Computed values

Formula & Symmetry & Method & Surface energy σ [J m⁻²] \\
\hline
La$_3$YO$_6$(21$\bar{3}$4) slab & R$\bar{3}$, #148 & r2SCAN meta-GGA & 0.98 \\